First-principles data

Calculations on a Se_O center in m-hafnium oxide (on the O site with 3 Hf neighbours at a mean 2.08 Å, net spin 0 μB at charge +2 and 1 μB at charge +1) with HISS (remark: it has rearranged away from the named sites; one charge is never the lowest (negative U); the host also self-traps holes; such barriers missed their lab check, and real ones can be far lower) yield a ΔEb for hole capture, q = +1 (classical, from potential energy curves along the configuration coordinate) of 0.16 eV and a Marcus-theory energy barrier to hole capture, initial charge +1 of 0.09 eV.